First-principles data

Formula, Space group, Method, Result
BaPoO3, R3c, r2SCAN meta-GGA, formation energy with respect to competing phases -45 meV/atom
MgIn, I41/a, r2SCAN meta-GGA, formation energy with respect to competing phases 43 meV/atom; electronic DOS g(E_F) 0.33 per eV per atom